With HSE06 hybrid DFT, we obtain for the NbW(001) surface in P4/nmm (12.9 Å thin film) a density of states within about 0.2 eV of the Fermi level of 0.892 states/eV per atom.

With HISS, we obtain for K_Cs (site 2 of 2) in Cs3As2Cl9 in P-3m1 (x_K = 11.1%) a calculated widest gap near the Fermi level of 3.840 eV and a calculated gap between filled and empty levels of 3.840 eV.

With r2SCAN+D3(BJ), we obtain for neutral Va_Nb (next to 3 Nb, 12 V and 1 Zr) in ZrNb3V8 in P3m1 (36-atom host supercell, chemical potentials taken from the elemental phases) a formation energy of 5.9 eV.

Calculations on a neutral O vacancy (3-fold site) in Al2O3 in Cm (30-atom cell, O-rich) with r2SCAN meta-GGA yield a formation energy of 7.2 eV.

Calculations on the PbCd2ZnSe4(010) surface in Cm (6.4 Å thin film) with HSEsol yield an electron affinity of 3.4 eV.

Calculations on the α-WP2(010) surface (7.9 Å thin film) with r2SCAN meta-GGA yield a work function of 4.9 eV.

Calculations on Nb_Al in alpha2-Ti3Al (site fraction 1/6) with r2SCAN meta-GGA yield a lattice constant a of 5.776 Å, a lattice constant c of 4.647 Å, a mean distance from the doped site to its 12 nearest neighbours of 2.879 Å and a change in volume per atom of 1.341 %.

With GGA-PBEsol, we obtain for the SnSeTe(110) surface in C2/m (15.1 Å thin film) a surface energy of 0.3 J/m2.

With GGA-PBEsol, we obtain for Al substituting for Si (3-fold site) in Sc2FeSi2 in C2/m (1 in 12) a substitution energy of 1.4 eV.

With BLYP, we obtain for the K3CrH6(110) surface in Fm-3m (11.9 Å thin film) a largest spin moment on one atom of 2.667 μB.

With HSE06 hybrid DFT, we obtain for the Mg2YPd(001) surface in Cmcm (4.1 Å thin film) a density of states within about 0.2 eV of the Fermi level of 0.787 states/eV per atom.

Calculations on K2MnI6 in Fm-3m with HSE06 hybrid DFT yield a calculated band gap of 0.0 eV.

With r2SCAN meta-GGA, we obtain for the (110) surface of MgSc2Zn in Fm-3m (9.7 Å film) a mean distance to the nearest neighbour of 2.895 Å, a distance between the film's outermost nuclei of 8.627 Å and a shortest distance between two atoms of 2.760 Å.

Calculations on the LaIn3Bi2(001) surface in C2/c (4.6 Å thin film) with HSE06 hybrid DFT yield a calculated band gap of 0.3 eV.

Calculations on SrTaNiAs2 in F222 with PBEsol+DMFT yield a calculated band gap of 0.0 eV.

With DFT-LDA, we obtain for Cu6Zn in R-3 a density of states within about 0.4 eV of the Fermi level of 0.291 states/eV per atom.

Calculations on the WRh2(001) surface in I4_1/amd (11.5 Å thin film) with BEEF-vdW yield a work function of 5.1 eV.

Calculations on Nb_Sn in rock-salt SnSe in Fm-3m (x_Nb = 12.5%) with HSE06 hybrid DFT (remark: doubtful: the moment doesn't fit the electron count, so bands are partly filled on this k-mesh) yield a calculated gap between filled and empty levels of 0.000 eV, a net spin moment of the cell of 2.749 μB and a largest spin moment on one atom of 2.006 μB.

Calculations on Mg substituting for In in InAl3PAs3 in Pmm2 (1 in 4) with r2SCAN+rVV10 yield a substitution energy of 0.2 eV.

Calculations on the Y3AgZn2(101) surface in P4/mmm (10.1 Å thin film) with HSE06 hybrid DFT (remark: doubtful: it includes the strain energy of another functional's geometry) yield a surface energy of 1.3 J/m2.

Calculations on a neutral Ca vacancy in CaCuAs in P-6m2 (24-atom cell, from the pure elements) with r2SCAN meta-GGA yield a formation energy of 3.4 eV.

Calculations on SnGe14Si in R3m with r2SCAN meta-GGA yield a lattice constant a of 4.044 Å and a lattice constant c of 79.25 Å.

With GGA-PBEsol, we obtain for a neutral V-on-Mg antisite in MgIn2VO6 in R3 (40-atom cell) a density of states within about 0.4 eV of the Fermi level of 0.393 states/eV per atom, a spin polarisation near the Fermi level of 98.85 %, a net spin moment of the cell of 7 μB and a largest spin moment on one atom of 1.400 μB.

With DFT-LDA, we obtain for the Ru2Co3(110) surface in Immm (8.4 Å thin film) a density of states within about 0.2 eV of the Fermi level of 1.534 states/eV per atom, a spin polarisation near the Fermi level of -29.71 % and a largest spin moment on one atom of 1.592 μB.

With MS-PBEl, we obtain for neutral Zr_Y in Y4ZrN5 in I4/m (30-atom supercell) a density of states within about 0.4 eV of the Fermi level of 0.178 states/eV per atom.

Calculations on Co5Ni3 in Cmmm with N12 yield a magnetic moment of 1.2 μB/atom.

With HSE06 hybrid DFT, we obtain for the HfMo2N3(10-10) surface in P6_322 (4.3 Å thin film) (remark: doubtful: it includes the strain energy of another functional's geometry) a surface energy of 2.6 J/m2.

With r2SCAN meta-GGA, we obtain for the (11-20) surface of Mn2IrN in P-6m2 (4.0 Å film) (remark: doubtful: the cells may be in different spin or electronic states, so their differences needn't come from the stated change) a mean distance to the nearest neighbour of 2.087 Å, a distance between the film's outermost nuclei of 2.793 Å and a shortest distance between two atoms of 1.910 Å.

Calculations on NdAlSi2 in P-3m1 with GGA-PBEsol yield a formation energy of -0.5 eV/atom.

Calculations on Zr4PtGa in I422 with PET-OMat-S (machine-learned potential) yield a lowest optical phonon at the zone centre (negative if imaginary) of 86.81 cm⁻¹.

With BEEF-vdW, we obtain for the (100) surface of Co2Pt2Ni3 in C2/m (8.0 Å film) a density of states within about 0.2 eV of the Fermi level of 1.262 states/eV per atom, a spin polarisation near the Fermi level of -73.76 % and a largest spin moment on one atom of 1.945 μB.

With BEEF-vdW, we obtain for Fe7Al4Ge6 in Im-3m a density of states within about 0.4 eV of the Fermi level of 0.567 states/eV per atom, a spin polarisation near the Fermi level of -61.41 % and a largest spin moment on one atom of 1.635 μB.